compound	system	method	remark	segregation energy relative to the same defect in bulk TiSi2 (negative = favourable) [eV]
diffusion of the pair of substitutional S and a vacancy on Si sites along the coincidence interface of C54 TiSi2(001) with Ru(0001)	matched at 1:3 surface cells, rotated by 29.9°, Ru strained by 2% and 1.4%, with a the shortest axis and c the longest	DFT-PBEsol	the same calculation in r2SCAN missed its lab check; an idealized interface	-0.29